- SrCu5 intermetallic (P6/mmm, No. 191), neutral Sr vacancy defect (VSr), under +3% of biaxial strain in the (0001) plane, 36-atom cell, Sr-rich: PBE formation energy 2.44 eV
- ordered Cd0.5Hg0.5Te (P3m1, No. 156), neutral Te vacancy defect (VTe) (next to 3 Cd and 1 Hg), 36-atom cell, from the pure elements: LDA (remark: doubtful: it includes the strain energy of another functional's geometry) formation energy 2.98 eV
- Sn2GeSi5 (Pmm2), neutral H interstitial, 32-atom cell, from the pure elements: PBEsol formation energy 1.23 eV
- Ga2AlAs3 (P3m1), neutral Ga vacancy (site 1 of 2), 24-atom cell, from the pure elements: PBE (remark: doubtful) formation energy 3.16 eV